| Formula | Symmetry | Theory | RI (long-wavelength limit) | ion-clamped dielectric constant | Real refractive index (589 nm) | Zero-frequency electronic birefringence Δn(0) | Birefringence (λ = 589 nm) | Abbe number V_d |
|---|---|---|---|---|---|---|---|---|
| CaZnOS | P63mc | r2SCAN shifted to the HSE06 gap | 2.08 | 4.35 | 2.15 | 0.099 | 0.113 | 24 |
| LiIn(IO₃)₄ | P1̄ | r2SCAN+rVV10 shifted to the HSE06 gap | 2.01 | 4.04 | 2.07 | 0.184 | 0.205 | 26 |